Simulation summary

WC predicts that Au5AgGa2 (space group I4/mcm) has a density of states within about 0.4 eV of the Fermi level of 0.258 states/eV per atom.
LDA predicts that a neutral V vacancy (site 5 of 7) in V13Cr3 (space group Amm2) (32-atom cell) has a density of states within about 0.4 eV of the Fermi level of 1.350 states/eV per atom.